Crystal	Space group	System	Method	Remark	E_surf [J/m2]
monoclinic MoIr₄Cu₃Al₄ (100)	C2	d_slab = 4.1 Å	HSE06	doubtful: it includes the strain energy of another functional's geometry	2.34